Calculated properties

[r2SCAN] Zr2TaNbS4Se4, free-standing 2D crystal, in-plane strain: +0.75%, biaxial: mean nearest-neighbour distance = 2.540 Å, geometric thickness (center to center of the outermost atoms) = 3.091 Å, shortest Se–X distance (X in the first shell) = 2.604 Å, first-shell Se bond distance (max.) = 2.706 Å